Calculated properties

Calculations on Cr3P [#121] with PET-OMat-S (machine-learned potential) yield a wavenumber of the lowest-lying optical phonon at the Brillouin zone centre (negative if imaginary) of -60.13 cm-1.